Calculations on Rh substituting for Ni in YNi2 (Fd-3m) (1 in 16) with PET-OMat-S (machine-learned potential) yield a substitution energy of -0.57 eV.

Calculations on a substitutional I impurity at the Br site (I_Br) in Cs4Cl3Br (Pmmm) (1/4 substitution) with LDA yield a substitution energy of 0.66 eV.

Calculations on a substitutional Ge impurity at the In site (Ge_In) in Sc2InGaO6 (R3) (1/4 substitution) with PBEsol yield a substitution energy of 1.61 eV.

Calculations on a substitutional Sb impurity at the Zn site (Sb_Zn) in Cu2ZnSnS4 (I-42m) (1/4 substitution) with PET-OMAD-S+D3(BJ) (machine-learned potential) yield a substitution energy of 2.72 eV.

Calculations on S substituting for Sb (next to 1 Cd and 3 Sn) in CdSnSb2 (R3m) (1 in 14) with PBE+D3 (remark: doubtful: it includes the strain energy of another functional's geometry) yield a substitution energy of -0.10 eV.

Calculations on Li substituting for Zn in Cd3ZnS3Se (Pm) (1 in 4) with LDA (remark: doubtful: it includes the strain energy of another functional's geometry) yield a substitution energy of 0.20 eV.

Calculations on Y substituting for Zr in HfZrC2 (R-3m) (under +1% of biaxial strain in the (0001) plane ({111} on the underlying cubic axes), 1 in 8) with r²SCAN yield a substitution energy of 1.78 eV.

With PBE, we obtain for a substitutional Sn impurity at the Ge site (Sn_Ge) in zincblende SiGe (F-43m) (1/16 substitution) a substitution energy of 0.42 eV.

With PBEsol, we obtain for a substitutional Sn impurity at the In site (Sn_In) in rh-In2O3 (1/12 substitution) a substitution energy of 0.24 eV.

Calculations on a substitutional As impurity at the Se site (As_Se) in AgAlSSe (R3m) (biaxially strained by +3% in the ordered crystal's own (0001) plane, 1 out of 7) with r²SCAN+D3(BJ)-ATM yield a substitution energy of 0.88 eV.

Calculations on a substitutional P impurity at the S site (P_S) (site 2 of 3) in LiTi3S6 (P-3m1) (1/18 substitution) with MACE-MPA-0 (machine-learned potential) (remark: doubtful: it includes the strain energy of another functional's geometry) yield a substitution energy of 1.90 eV.

With r²SCAN+rVV10, we obtain for a substitutional Cd impurity at the Cr site (Cd_Cr) in CuAlCr4S8 (I-4m2) (1/8 substitution) (remark: doubtful: it includes the strain energy of another functional's geometry) a substitution energy of 2.30 eV.

With PBE, we obtain for a substitutional Ga impurity at the Si site (Ga_Si) in α-cristobalite SiO2 (1/8 substitution) a substitution energy of 5.65 eV.

With PBEsol, we obtain for a substitutional vanadium impurity at the Sn site in CdTi2SnO6 (R3) (1/4 substitution) a substitution energy of -1.00 eV.

With PET-OMat-S (machine-learned potential), we obtain for Al substituting for Co (6-fold site) in Co3S4 (I41/amd) (1 in 12) (remark: doubtful: the cells may differ in a second way, such as a distortion that only some of them made, so their differences needn't come from the stated change) a substitution energy of -0.77 eV.

Calculations on a substitutional Ta impurity at the Nb site (Ta_Nb) (6-fold site) in Nb3B2 (P4/mbm) (1/18 substitution) with AM05 (remark: doubtful: it includes the strain energy of another functional's geometry) yield a substitution energy of -0.05 eV.

With PW91, we obtain for a substitutional Sb impurity at the Zr site (Sb_Zr) in Ba2TiZrO6 (Fm-3m) (1/4 substitution) (remark: doubtful: it includes the strain energy of another functional's geometry) a substitution energy of 8.11 eV.

Calculations on a substitutional vanadium impurity at the Ti site in TiAl (C2/m) (1/18 substitution) with r²SCAN yield a substitution energy of 0.59 eV.

With LDA, we obtain for a substitutional F impurity at the O site (F_O) (site 1 of 2) in BaZrO3 (I4/mcm) (1/18 substitution) (remark: doubtful: it includes the strain energy of another functional's geometry) a substitution energy of 0.60 eV.

Calculations on Pb substituting for Ga in CdZnGa4O8 (F-43m) (1 in 8) with r²SCAN (remark: doubtful: it includes the strain energy of another functional's geometry) yield a substitution energy of 4.12 eV.

Calculations on a substitutional Br impurity at the S site (Br_S) (site 1 of 4) in Mo3S4SeTe (Cm) (1/20 substitution) with r²SCAN+rVV10 yield a substitution energy of 1.62 eV.

Calculations on a substitutional Ge impurity at the Sb site (Ge_Sb) (3-fold site) in Sb2S3 (C2/m) (1/12 substitution) with MACE-MPA-0+D3(BJ) (machine-learned potential) yield a substitution energy of 0.17 eV.

Calculations on Hf substituting for Ge in Ge3N4 (I-43d) (1 in 12) with r²SCAN yield a substitution energy of -3.35 eV.

With PBEsol, we obtain for a substitutional Cl impurity at the S site (Cl_S) in cattierite (CoS2) (1/16 substitution) a substitution energy of 0.71 eV.

With MACE-MPA-0 (machine-learned potential), we obtain for a substitutional P impurity at the As site (P_As) in Nb2CAs MAX phase (1/8 substitution) a substitution energy of -0.43 eV.

With rev-vdW-DF2, we obtain for a substitutional Ga impurity at the Ir site (Ga_Ir) in RuIr2NiSi8 (Cmmm) (1/4 substitution) (remark: doubtful: it includes the strain energy of another functional's geometry) a substitution energy of 2.24 eV.

With PBEsol, we obtain for a substitutional B impurity at the C site (B_C) (site 2 of 6) in SnSi5C6 (P3m1) (1/24 substitution) a substitution energy of 1.71 eV.

Calculations on a substitutional Sn impurity at the Ta site (Sn_Ta) in Cu2AgTaSe4 (P-42m) (1/4 substitution) with LDA (remark: doubtful: it includes the strain energy of another functional's geometry) yield a substitution energy of 3.36 eV.

With optB86b-vdW, we obtain for a substitutional Mg impurity at the Sb site (Mg_Sb) in AsSbSe3 (Pnma) (1/8 substitution) (remark: doubtful: it includes the strain energy of another functional's geometry) a substitution energy of -1.27 eV.

With revTPSS, we obtain for a substitutional Ni impurity at the Al site (Ni_Al) in RhAl2 (Fm-3m) (1/16 substitution) (remark: doubtful: it includes the strain energy of another functional's geometry) a substitution energy of 1.53 eV.

With PBE, we obtain for a substitutional Sn impurity at the Al site (Sn_Al) (site 1 of 4) in Al4HfZrC5 (Cm) (1/12 substitution) (remark: doubtful) a substitution energy of 2.02 eV.

Calculations on Al substituting for Sn in SnSiGe2 (R3m) (under +3% of biaxial strain in the (0001) plane ({111} on the underlying cubic axes), 1 in 7) with LDA (remark: doubtful: it includes the strain energy of another functional's geometry) yield a substitution energy of 0.32 eV.